Calculated properties

r2SCAN predicts that Ga5SbAs6 (P3m1) has a D(E) averaged from about 0.4 eV below to about 0.4 eV above EF of 0.246 states/eV per atom.
r2SCAN predicts that Nb3WO8 (P2/m) has a D(E) averaged from about 0.4 eV below to about 0.4 eV above EF of 0.414 states/eV per atom.